Computed values

Cd₄HgTe₅ (I4̄m2) by r²SCAN -> average volume per atom 35.3 A^3/atom
Y₄PNS₂ (P2/m) by HSE06 -> average volume per atom 19.8 A^3/atom
GaSb (gallium antimonide) by PBEsol -> average volume per atom 28.6 A^3/atom
PtTeF₂ (P2₁/m) by r2SCAN+rVV10 -> average volume per atom 17.1 A^3/atom